Simulation summary

[DFT-HSE06] BaSr7Ti8O24 [Pm-3m]: electronic permittivity = 5.12, refractive index = 2.26, birefringence = 0.000, reflectance below the gap = 0.150, electronic polarisability = 66.5 Å³ per formula unit
[DFT-r2SCAN] type-d KCuF3: mean phonon frequency (K) = 124 cm-1, mean phonon frequency (Cu) = 222 cm-1, mean phonon frequency (F) = 253 cm-1
[HSE06 with spin–orbit coupling] Al3O3N [R-3m], electrons as charge carriers: Seebeck coefficient at 600 K (doping 1e+18 per cm³) = -458 μV/K, Seebeck coefficient at 600 K (doping 1e+19 per cm³) = -264 μV/K, Seebeck coefficient at 600 K (doping 1e+20 per cm³) = -100 μV/K
[HSE06 with spin–orbit coupling] Sr2IrTaO6 [C2/m], p-type conduction: highest power factor over relaxation time (300 K) = 20 ×10¹⁰ W/(m K² s), highest power factor over relaxation time (600 K) = 33 ×10¹⁰ W/(m K² s), highest power factor over relaxation time (900 K) = 39 ×10¹⁰ W/(m K² s)
[DFT-r2SCAN] Sc3GeN [P4/mbm]: rms displacement along one axis at 298 K (Sc) = 0.082 Å, rms displacement along one axis at 298 K (Ge) = 0.089 Å, rms displacement along one axis at 298 K (N) = 0.069 Å
[HSE06 with spin–orbit coupling] CdI2-type MgI2 [P-3m1], electrons as charge carriers: Seebeck coefficient at 900 K (doping 1e+18 per cm³) = -708 μV/K, Seebeck coefficient at 900 K (doping 1e+19 per cm³) = -510 μV/K, Seebeck coefficient at 900 K (doping 1e+20 per cm³) = -313 μV/K, Seebeck coefficient at 900 K (doping 1e+21 per cm³) = -127 μV/K
[r2SCAN+rVV10] Nb2Te3 [C2/m]: highest mode slope = 1.8 cm-1/GPa, highest mode Gruneisen parameter = 0.33, least Gruneisen parameter of modes from 50 cm-1 = 0.12, bulk modulus = 46 GPa
[r2SCAN+rVV10] AlSiSe [R-3m], calculated at 600 K: lattice thermal conductivity (a) = 18 W/(m K), lattice thermal conductivity (b) = 18 W/(m K), lattice thermal conductivity (c) = 1.2 W/(m K)
[r2SCAN with spin–orbit coupling] ordered Cd0.5Zn0.5O [Pna2_1], p-type conduction (remark: The undoped crystal's own electrons and holes change the coefficient by 10 μV/K or more up to 10¹⁹ per cm³ at 600 K and up to 10²⁰ at 900 K, and the second set's often at heavier doping and lower temperature too. Those values, of which some even have their sign reversed, hang on the gap, and on giving electrons and holes the same relaxation time. r2SCAN usually makes a gap too narrow. HSE06 gives these bands a gap of 1.59 eV): Seebeck coefficient at 600 K (doping 1e+18 per cm³) = 20 μV/K, Seebeck coefficient at 600 K (doping 1e+19 per cm³) = 515 μV/K, Seebeck coefficient at 600 K (doping 1e+20 per cm³) = 340 μV/K, Seebeck coefficient at 600 K (doping 1e+21 per cm³) = 164 μV/K
[DFT-r2SCAN] Ca6SeS5 [C2/m]: rms displacement at 298 K (S, a) = 0.087 Å, rms displacement at 298 K (S, b) = 0.087 Å, rms displacement at 298 K (S, c) = 0.088 Å
[r2SCAN+U] InGaCrF6 [C2], at 300 K: frequency below which heat is carried in 100 nm grains (50%) = 41 cm-1, frequency below which heat is carried in 100 nm grains (90%) = 270 cm-1
[DFT-r2SCAN] V4AuGaC2 [P-6m2]: superconducting temperature at other mu star (0.10) = 0.00 K, superconducting temperature at other mu star (0.16) = 0.00 K
[r2SCAN+U] NiHfF6 [R-3], calculated at 300 K: lattice thermal conductivity (a) = 3.9 W/(m K), lattice thermal conductivity (b) = 3.9 W/(m K), lattice thermal conductivity (c) = 5.6 W/(m K)
[r2SCAN with spin–orbit coupling] Mg3Te2Se [Cc], p-type conduction: highest power factor over relaxation time (300 K) = 9.7 ×10¹⁰ W/(m K² s), highest power factor over relaxation time (600 K) = 21 ×10¹⁰ W/(m K² s), highest power factor over relaxation time (900 K) = 26 ×10¹⁰ W/(m K² s)
[HSE06 with spin–orbit coupling] Zn3P2S8 [P-4n2], p-type conduction: Seebeck coefficient at 300 K (doping 1e+18 per cm³) = 508 μV/K, Seebeck coefficient at 300 K (doping 1e+19 per cm³) = 313 μV/K, Seebeck coefficient at 300 K (doping 1e+20 per cm³) = 142 μV/K, Seebeck coefficient at 300 K (doping 1e+21 per cm³) = 60 μV/K
[DFT-r2SCAN] Han purple (BaCuSi2O6) [I4/mmm]: formation energy = -2.69 eV/atom
[r2SCAN+rVV10 and r2SCAN] Sr3Sc2Bi4 [C2/m]: strongest infrared line = 182 cm-1, strongest infrared line's intensity = 284 km/mol, total infrared intensity = 1844 km/mol, highest polar longitudinal frequency = 243 cm-1
[r2SCAN with spin–orbit coupling] AgInSnS4 [Imma], electrons as charge carriers (remark: The undoped crystal's own electrons and holes change the coefficient by 10 μV/K or more up to 10¹⁸ per cm³ at 900 K, and the second set's often at heavier doping and lower temperature too. Those values hang on the gap, and on giving electrons and holes the same relaxation time. r2SCAN usually makes a gap too narrow. HSE06 gives these bands a gap of 1.45 eV): highest power factor over relaxation time (with a coefficient of at least 100 microvolt per K, 300 K) = 1.6 ×10¹⁰ W/(m K² s), highest power factor over relaxation time (with a coefficient of at least 100 microvolt per K, 600 K) = 6.4 ×10¹⁰ W/(m K² s), highest power factor over relaxation time (with a coefficient of at least 100 microvolt per K, 900 K) = 21 ×10¹⁰ W/(m K² s)
[PBEsol with spin–orbit coupling] Sc2SbSe [Pmmn]: plasma energy = 3.3 eV, root mean square Fermi speed = 0.43 ×10⁶ m/s, states of both spins at Fermi level = 0.49 per eV per atom, electron phonon coupling lambda = 0.23, transport electron phonon coupling = 0.26, phonon energy below which half of the transport coupling lies = 24 meV
[r2SCAN+rVV10] VOF3 [Pc], calculated at 300 K: frequency below which heat is carried in 100 nm grains (50%) = 67 cm-1, frequency below which heat is carried in 100 nm grains (90%) = 623 cm-1
[r2SCAN with spin–orbit coupling] YNbPd2Sn2 [Pmn2_1], p-type conduction (remark: The undoped crystal's own electrons and holes change the coefficient by 10 μV/K or more up to 10¹⁹ per cm³ at 600 K and up to 10²⁰ at 900 K, and the second set's often at heavier doping and lower temperature too. Those values, of which some even have their sign reversed, hang on the gap, and on giving electrons and holes the same relaxation time. HSE06 gives these bands a gap of 0.54 eV): Seebeck coefficient at 900 K (doping 1e+18 per cm³) = -70 μV/K, Seebeck coefficient at 900 K (doping 1e+19 per cm³) = 7 μV/K, Seebeck coefficient at 900 K (doping 1e+20 per cm³) = 288 μV/K, Seebeck coefficient at 900 K (doping 1e+21 per cm³) = 169 μV/K
[DFT-r2SCAN] Li5TcO6 [C2/m]: highest phonon frequency = 778 cm-1, highest longitudinal phonon frequency at gamma = 777 cm-1, mean phonon frequency = 393 cm-1, Debye temperature of the mean phonon frequency = 753 K, widest phonon gap = 0 cm-1, zero point energy = 73.0 meV/atom
[DFT-r2SCAN] GeSi [Pmma]: rms displacement at 298 K (Ge, a) = 0.080 Å, rms displacement at 298 K (Ge, b) = 0.080 Å, rms displacement at 298 K (Ge, c) = 0.079 Å, rms displacement at 298 K (Si, a) = 0.079 Å, rms displacement at 298 K (Si, b) = 0.081 Å, rms displacement at 298 K (Si, c) = 0.079 Å
[DFT-r2SCAN] B2 TiRu, calculated at 600 K: cubic forces at classical thermal displacements percent of harmonic = 13, four phonon percent of heat carrying phonons scattering = 15, tunnelling percent of conductivity = 0.00